Computed values

Q: What does r²SCAN+rVV10 give for a polar o-phase (Pca21) HfO₂ (101) film with 8 layers of metal ions and vacuum on both sides (polar c axis, coverage of 5 H₂O per 36 Å² on each face) (remark: not checked against measurements; it may have no barrier to the lower form; only metastable)?
A: The bulk-normalized polar displacement at the slab center (component along the bulk polarization) is 56 %, the magnitude of the in-plane cation–anion polar displacement at the film center is 0.163 Å and the mid-film polar displacement δz (cations relative to anions, z toward the positive face) is 0.068 Å.

Q: What does r²SCAN+rVV10 give for a polar o-phase (Pca21) ZrO₂ (111) film with 5 layers of metal ions and vacuum on both sides (polar c axis, coverage of 3 HCl per 46 Å² on each face) (remark: not checked against measurements; it may have no barrier to the lower form; only metastable)?
A: The bulk-normalized polar displacement at the slab center (component along the bulk polarization) is 74 %, the magnitude of the in-plane cation–anion polar displacement at the film center is 0.212 Å and the mid-film polar displacement δz (cations relative to anions, z toward the positive face) is 0.069 Å.